{"formula": "hydroxylated monoclinic HfO₂ (1̄11) facet with 2.3 terminal OH and 2.3 μ-OH groups per nm²", "case": "Sn atom (bonded to 4 Cl, and to O of the surface) of intact adsorbed SnCl4, adsorbed at a surface density of 0.76 × 10¹⁴ per cm²", "xc": "r2SCAN+rVV10", "remark": "a bond of the surface opens", "d_min(Sn–Cl) [Å]": 2.32, "maximum Sn–Cl bond length [Å]": 2.57, "bond length between adsorbate Sn and surface O [Å]": 1.99, "height relative to the topmost heavy atom of the surface before adsorption [Å]": 1.1}